compound & symmetry & case & functional & remark & result & experimental value \\
\hline
Ti3Pt4 & I4/mmm & +0.8% uniaxial strain along [100] & r²SCAN & - & frequency of the lowest Γ-point optical mode (negative values denote imaginary frequencies) 62.42 1/cm & - \\
cubic CsLuRuH$_{6}$ & F$\bar{4}$3m & - & PET-OMAD-S (machine-learned potential) & without LO-TO splitting & ω$_{max}$(Γ) 1797 1/cm & - \\
monoclinic In$_{2}$Ga$_{2}$STe$_{2}$Se & Pm & - & r²SCAN+D3(BJ) & - & formation energy from the elements -0.54 eV per atom & - \\
CdHg2STe2 & P3m1 & - & PET-OMat-S (machine-learned potential) & - & volume 33.2 Å^3/atom & - \\
hexagonal ZrMoN$_{2}$ & P$\bar{6}$ & - & GGA-PBEsol & doubtful & ρ$_{ph}$(300 K) in the ab plane 34.16 μΩ-cm; phonon contribution to the c-axis resistivity at 300 K 62.57 μΩ-cm; electron-phonon coupling strength λ 0.157; electron mean free path λ (300 K) 11.50 nm & - \\
rhombohedral MgAgCl$_{3}$ & R$\bar{3}$ & - & PET-OMAD-S+D3(BJ) (machine-learned potential) & - & frequency of the lowest Γ-point optical mode (negative values denote imaginary frequencies) 33.85 1/cm & - \\
trigonal Pb$_{3}$Sn$_{3}$S$_{4}$Se$_{2}$ & P3m1 & - & GGA-PBEsol & without LO-TO splitting & ω$_{max}$(Γ) 231 1/cm & - \\
GdSnN & P4/nmm & at 1 GPa & HSE & without LO-TO splitting & ω$_{max}$(Γ) 531 1/cm & - \\
orthorhombic CuInAl$_{2}$Ga$_{2}$O$_{8}$ & Imm2 & - & r²SCAN & doubtful: the gap is so narrow that the bands may be inverted & m$_{e}$* 0.84 m₀ & - \\
cubic Rb$_{2}$CaZnF$_{6}$ & Fm$\bar{3}$m & - & AK13 & doubtful & direction-averaged hole mass m$_{h}$ (harmonic mean) 2.457 m₀ & - \\
tetragonal SrPd$_{2}$As$_{2}$ & I4/mmm & - & GGA-PBEsol & without LO-TO splitting & ω$_{max}$(Γ) 209 1/cm & - \\
orthorhombic AgSn$_{2}$Te$_{3}$ & Immm & +3% [010] uniaxial strain & r²SCAN & - & volume 29.7 Å^3/atom & - \\
monoclinic Hf$_{2}$SnPtS$_{8}$ & C2/m & - & MACE-MPA-0 (machine-learned potential) & - & formation energy from the elements -0.91 eV per atom & - \\
orthorhombic Cs$_{2}$Pb$_{2}$I$_{2}$Cl$_{3}$Br & Amm2 & - & r²SCAN & - & volume 40.3 Å^3/atom & - \\
tetragonal Ca$_{3}$AgMg$_{2}$ & P4/mmm & - & MACE-MPA-0 (machine-learned potential) & - & G$_{Hill}$ 14.95 GPa; polycrystalline Young's modulus (Hill) 37.64 GPa; second-order elastic constant C$_{11}$ 39.72 GPa; second-order elastic constant C$_{12}$ 17.80 GPa; second-order elastic constant C$_{13}$ 21.55 GPa; second-order elastic constant C$_{33}$ 33.27 GPa & - \\
IrNiIn4 & P4/mmm & - & r²SCAN & - & density of states within about 0.2 eV of the Fermi energy 0.451 states/eV per atom & - \\
rhombohedral RbNa$_{2}$As & R$\bar{3}$m & - & GGA-PBEsol & without LO-TO splitting & ω$_{max}$(Γ) 189 1/cm & - \\
tetragonal PtAuZn & I4mm & - & r²SCAN-L & - & formation energy from the elements -0.28 eV per atom & - \\
trigonal RbScCdF$_{6}$ & P312 & - & HSE & doubtful: two programs disagree under PBEsol & c-axis length 5.894 Å & - \\
CdIn5 & P4/mmm & - & GGA-PBEsol & - & formation energy from the elements 0.01 eV per atom & - \\
MgPt3O8 & R-3m & - & r²SCAN+D3(BJ) & - & frequency of the lowest Γ-point optical mode (negative values denote imaginary frequencies) 135.8 1/cm & - \\
antiperovskite tetramanganese nitride & - & P = 6 GPa & GGA-PBEsol & - & net spin moment 0.32 Bohr magnetons per atom & Mn4N (Pm-3m) at ambient pressure: saturation moment per atom = 0.234 μB (4.2 K, ferromagnetic component, neutron diffraction) \\
tetragonal Ba$_{2}$CuAuO$_{4}$ & P4/mmm & - & GGA-PBEsol & - & frequency of the lowest Γ-point optical mode (negative values denote imaginary frequencies) 70.46 1/cm & - \\
rhombohedral Hf$_{2}$PtSe$_{6}$ & R$\bar{3}$ & - & rVV10 & - & direction-averaged hole mass m$_{h}$ (harmonic mean) 0.313 m₀; G$_{Hill}$ 16.63 GPa; polycrystalline Young's modulus (Hill) 42.93 GPa; second-order elastic constant C$_{11}$ 86.92 GPa; second-order elastic constant C$_{12}$ 32.05 GPa & - \\